Calculated properties

β-phase Si3N4(0001) with 6.0 NH2 and 6.0 NH per square nanometre and ZrCl4 adsorbed on it, adsorbed without dissociation, 0.67/nm²; RPA+rSE@PBEsol//r2SCAN+rVV10 (remark: not checked against measurements); binding energy to the surface (negative if bound): -1.35 eV
single gas-phase pair of neutral Mo and Ta atoms, energetically lowest electronic state obtained; scalar-relativistic r2SCAN; E(HOMO) at a distance of 1.4 Å: -3.32 eV; E(HOMO) at a distance of 1.5 Å: -3.59 eV; E(HOMO) at a distance of 1.6 Å: -3.91 eV; E(HOMO) at a distance of 1.8 Å: -4.26 eV; E(HOMO) at a distance of 2 Å: -3.94 eV
In-Ga-Zn oxide (amorphous, 10:1:1 metal atomic ratio), O atom (bonded to 4 In at 2.13 to 2.38 Å), quenched sample no. 4, free of defects; r2SCAN with semicore states (remark: such values missed their lab check; a learned potential made the glass; the sign means little, as η is near 1); C_Q(¹⁷O): -2.89 MHz
wurtzite GaN with Be on 12.5% of the cation sites and Ti on 12.5% of the cation sites, stress-free, one quasi-random Ga36Be6Ti6N48 cell; r2SCAN+rVV10 (remark: not checked against measurements); open-circuit LA velocity along c, v_L^D: 7.85 km/s